Crystal & Space group & System & Theory & Remark & Result \\
\hline
TiGe2 (titanium germanide) & - & (0001) slab, about 11 Å thick & PBEsol & - & E_vac − EF 4.1 eV \\
GeSc2Te4 & R3m & - & revTPSS & doubtful: it includes the strain energy of another functional's geometry & formation energy per atom -0.9 eV atom⁻¹ \\
Ca2AlGeAs & P21/m & (010) surface, 12.7 Å film & r²SCAN+rVV10 & - & EA 3.2 eV \\
YMoN3 & P21/m & (010) surface, 7.3 Å film & r²SCAN & - & specific surface energy 1.2 J m⁻² \\
Ba2UMnO6 (barium uranium manganese oxide) & Fm-3m & Ta replacing U, 1 in 4 & HSE06 & doubtful: it includes the strain energy of another functional's geometry & substitutional energy 2.0 eV \\
MgC2 (magnesium carbide) & P4_2/mnm & Fe replacing Mg, 1 in 16 & PBEsol & - & substitutional energy 2.4 eV \\
Co2Al5 & P63/mmc & Sn substituting for Al (next to 6 Al and 6 Co), 1 in 20 & PBEsol & - & substitutional energy 1.8 eV \\
L12 Cu3Au & Pm-3m & As replacing Cu, 1 in 24 & r²SCAN & - & electronic DOS in a window of about ±0.4 eV centered on the Fermi energy 0.305 states/eV per atom \\
Ca6Au5Cu intermetallic & C2/m & neutral antisite Cu on the Ca sublattice (next to 6 Au and 2 Cu), 36-atom cell, from the pure elements & PBEsol & - & E_form 1.3 eV \\
Ti6NO & P-31c & neutral O vacancy, 64-atom cell & r²SCAN & - & electronic DOS in a window of about ±0.4 eV centered on the Fermi energy 0.627 states/eV per atom \\
Y2PbTe4 (yttrium lead telluride) & C2/m & - & r²SCAN & doubtful: it includes the strain energy of another functional's geometry & formation energy per atom -1.3 eV atom⁻¹ \\
RhCo intermetallic & P4mm & (110) face, 7.4 Å film & PBEsol & - & specific surface energy 2.7 J m⁻² \\
Ge7S2Te5 & Cm & neutral Ge vacancy (site 1 of 7), 56-atom cell, from the pure elements & PBEsol & - & E_form 0.5 eV \\
HfTaN2 (hafnium tantalum nitride) & P-3m1 & (10-10) face, 5.2 Å film & HSE12s & - & E_vac − EF 4.2 eV \\
W2Fe3P & P63/mmc & (10-10) surface, 8.2 Å film & PBEsol & - & specific surface energy 3.4 J m⁻² \\
wurtzite-stannite ZnCu2GeS4 & - & W replacing Zn, 1 in 4 & PBEsol & - & substitutional energy 3.2 eV \\
W6Si3CN2 & P2 & - & HSE06 & - & formation energy per atom 0.1 eV atom⁻¹ \\
NbRh intermetallic & P4/mmm & Ti replacing Nb, 1 in 16 & r²SCAN & - & cell length a 2.858 Å; unit-cell edge length c 3.816 Å; ⟨dNN⟩ (dopant site, 12-fold coordination) 2.796 Å; relative change in mean atomic volume -0.275 % \\
Cd2Sn2AsP3 & Fmm2 & - & HSE06 & doubtful: it includes the strain energy of another functional's geometry & E_mix (ref. CdSnAs2 and CdSnP2, both P-4m2) 2.817 meV per atom \\
CsTe2O6 & Fd-3m & neutral Te interstitial, 36-atom cell & r²SCAN & - & maximum host-atom displacement Δr_max 1.247 Å \\
Mg2Rh2Si (magnesium rhodium silicide) & P4/mbm & (100) face, 6.1 Å film & PBEsol & - & specific surface energy 2.0 J m⁻² \\
Pt2PdGe4 (platinum palladium germanide) & R-3m & (11-20) face, 4.0 Å film & PBEsol & - & calculated bandgap energy 0.0 eV \\
Pt3Au intermetallic & Pmmm & - & HSE06 & - & electronic DOS in a window of about ±0.4 eV centered on the Fermi energy 0.879 states/eV per atom \\
TiAlTa2C4 & P2/m & neutral Ti-on-Al antisite, 32-atom cell, from the pure elements & r²SCAN & doubtful & E_form -2.8 eV \\
CoCu2Al4 intermetallic & - & (100) slab, about 12 Å thick (on the ordered crystal's own axes) & PBEsol & - & electronic DOS in a window of about ±0.2 eV centered on the Fermi energy 0.524 states/eV per atom \\
(100) Ni2La3N3P2 surface & I4/mmm & 5.7 Å film & r²SCAN & - & calculated bandgap energy 0.0 eV \\
Cu2Rh2Al7 intermetallic & C2/m & - & MS-PBEl & - & electronic DOS in a window of about ±0.4 eV centered on the Fermi energy 0.266 states/eV per atom \\
InSn3 & I4/mmm & (100) surface, 4.7 Å film & HSE06 & - & calculated bandgap energy 0.0 eV \\
LaRu2Ge2 & I4/mmm & (100) surface, 4.3 Å film & r²SCAN+SOC & - & electronic DOS in a window of about ±0.2 eV centered on the Fermi energy 0.980 states/eV per atom \\
Rh2CoAl4 intermetallic & P4/mmm & neutral Ar in an interstitial position, 28-atom cell & MS1 & - & electronic DOS in a window of about ±0.4 eV centered on the Fermi energy 0.330 states/eV per atom \\
MgYRh4Sb2 (magnesium yttrium rhodium antimonide) & R-3m & (11-20) face, 8.9 Å film & PBEsol & - & calculated bandgap energy 0.0 eV \\
Sc6PtSe2 (scandium platinum selenide) & P-62m & (10-10) face, 19.4 Å film & r²SCAN & - & E_vac − EF 3.3 eV \\